Calculated properties

| compound | symmetry | functional | spectral width of the transparent region above the lowest plasmon frequency [eV] | hyperbolic bandwidth [eV] | C* | L* | a* (CIE 1976 L*a*b*) | colour coordinate b* |
|---|---|---|---|---|---|---|---|---|
| BiO2Y2 | I4/mmm, No. 139 | r²SCAN+rVV10 | 0.41 | 1.97 | 48 | 70 | 25 | 41 |